We ran B3LYP-D4/C-PCM with no outer waters on the aqueous species AuBr$_{2}$(H$_{2}$O)$_{2}$⁺ (SP-4 geometry, singlet spin state) and found that its Au–Br bond distance is 2.411 Å and its Au–O(H2O) bond length is 2.120 Å.